AuCrS2 (R-3m), neutral H interstitial, 32-atom cell by DFT-r2SCAN (remark: doubtful) -> net spin magnetisation per cell 0.006 Bohr magnetons, largest on-site spin moment 2.963 Bohr magnetons
SnSSe (Cm) by DFT (LDA) -> directional harmonic mean hole mass ⟨1/mh*⟩⁻¹ 0.735 m_0
NaBiSeTe (R3m) by DFT-PBE -> lowest zone-center optical phonon frequency (negative if imaginary) 66.55 1/cm
ordered W0.6Mo0.4 (C2/m), (1 0 0) facet, d_slab = 19.5 Å by DFT-r2SCAN -> E_vac − EF 4.36 eV
hafnia, (100)-cut slab, thickness ≈ 10 Å by r²SCAN+rVV10 -> electron affinity 3.40 eV
W3Ge2Si4 (Fmm2), neutral antisite Ge on the Si sublattice (next to 5 Si and 5 W), pure-element reservoirs, 27-atom supercell by DFT-PBE -> formation energy 0.64 eV
ordered GaP0.25As0.5Sb0.25 (Cm) by DFT-PBE (remark: without LO-TO splitting) -> highest-frequency Γ mode without LO–TO splitting 331 1/cm
defect chalcopyrite cadmium gallium telluride, neutral antisite Te on the Ga sublattice (site 2 of 2), supercell of 35 atoms by DFT-HSE06 -> net spin magnetisation per cell 1 Bohr magnetons, largest on-site spin moment 0.215 Bohr magnetons